{"formula": "Mn2SrCl6", "sg": "P-31m", "xc": "HSE06", "computed band gap [eV]": 5.15}